DFT results

compound & space group & case & functional & result \\
\hline
Ca2TaVO6 & P-1 & - & r2SCAN+U & average spin moment per V atom including induced moments 2 μ_B \\
Cu3B2P2O9(HPO4)(OH)2 & Cc & - & r2SCAN+U & μ$_{0M}$ 0.047 T \\
Al$_2$Ir$_3$Sc & P4/mmm & 193Ir Mössbauer spectrum & r²SCAN & average isomer shift relative to Ir metal -0.03 mm/s \\
Sn$_3$RaBr$_8$ & R$\bar{3}$m & - & r2SCAN+rVV10 & ab-plane effective electron mass 0.62 m0; conduction-band effective mass along c 2.7 m0 \\
C4H12BrP & P63mc & - & r2SCAN+rVV10 & ab-plane effective electron mass 0.54 m0; conduction-band effective mass along c 0.60 m0 \\
YCuGa3 & I-4m2 & - & r²SCAN & optical dielectric constant (real part, 633 nm) 0.62; Im(ε) at 633 nm 22 \\
skutterudite Ru$_4$PrP$_{12}$ & - & - & r²SCAN & lightness (L*) 72; color coordinate a* 1; CIELAB yellow-blue coordinate b* 0.00; chroma (C*$_{ab}$) 1 \\
SnPt$_{12}$Hf$_3$ & P4/mmm & - & r²SCAN & unscreened plasma frequency 1.59 eV; rms band velocity at the Fermi level 3.59 ×10⁵ m/s; ρ$_{0λ}$ product 79.2 ×10⁻¹⁶ Ω m²; smallest principal plasma frequency 0.81 eV; Drude plasma energy (maximum over directions) 1.86 eV; ρ × λ (best axis) 58.9 ×10⁻¹⁶ Ω m² \\